DFT-LDA run on BiAlO3 [R3m] (remark: doubtful: it includes the strain energy of another functional's geometry) finished: ΔE (vs. R3c phase) = 9.21 meV atom⁻¹
DFT (PBEsol) run on BiScO3 [P4mm] (remark: doubtful: it includes the strain energy of another functional's geometry) finished: ΔE (vs. R3c phase) = 89.24 meV atom⁻¹
DFT (PBE) run on LiNbO3 [C2/m] finished: ΔE (vs. R3c phase) = 39.50 meV atom⁻¹
WC run on LiTaO3 [Cmcm] finished: ΔE (vs. R3c phase) = 191.3 meV atom⁻¹
r2SCAN meta-GGA run on BiFeO3 [Pm-3m] (remark: doubtful: it includes the strain energy of another functional's geometry) finished: ΔE (vs. R3c phase) = 163.8 meV atom⁻¹
SevenNet-l3i5 (machine-learned potential) run on TiRuO3 [Cc] finished: ΔE (vs. R3c phase) = -2.81 meV atom⁻¹
rigid-ion Morse (force field) run on ZnSnO3 [Pnma] finished: ΔE (vs. R3c phase) = 57.13 meV atom⁻¹